Compound  Space group  Theory  Remark  Energy relative to the R-3m structure [meV/atom]
tetragonal SnSb3  I4/mmm  WC  doubtful: it includes the strain energy of another functional's geometry  6.91
CuPt-ordered In0.5Ga0.5Sb  -  PBEsol  -  -99.19